DFT results

Task: estimate the DFT-r2SCAN result for ScBi2FeO6 (R3) (remark: not the ground state).
Answer: atomic volume 13.2 Å3/atom

Q: What does DFT-r2SCAN give for the rock salt LuBi(001) surface (Fm-3m) (15.3 Å thick)?
A: The ⟨d_NN⟩ is 3.059 angstrom, the slab thickness between the outermost nuclei is 12.73 angstrom and the minimum interatomic distance is 2.995 angstrom.

Task: estimate the DFT (LDA) result for Sn at the Ga position (SnGa) in GaN (Cmc2_1) (1-in-16 doping, with -1.2% equibiaxial strain parallel to (11-20)) (remark: doubtful: it includes the strain energy of another functional's geometry).
Answer: substitution energy 3.57 eV

Q: What does DFT (LDA) give for Ag3Cl2F (I4/mmm)?
A: The theoretical electronic band gap is 0.36 eV.